Simulation summary

Formula	Case	Theory	Remark	Result
lone gallium adatom on monolayer WS<sub>2</sub>	-	DFT (PBEsol)	the same calculation in r2SCAN+rVV10 missed its lab check on barriers	adatom migration barrier for hopping in the most favourable direction 0.145 eV
reaction Ir(MeCp)(cod)* → Ir(cyclo[C(CH2)CHCHCHCH])(cod)* + H* on Ir(111) precovered with 3.7 NH per nm²	1.61 nm² cell, cod: 1,5-cyclooctadiene	harmonic transition-state theory on rev-vdW-DF2	this method missed its lab check on clean surfaces' barriers; the layer has a lower arrangement that the search missed; the search may have missed a lower arrangement of the layer; any barrier to entering the layer is left out; may be too fast, as any rise to the separated fragments isn't counted	log10 of the probability of reaction per impinging gas molecule at 300 °C, provided the layer does not block it -6.1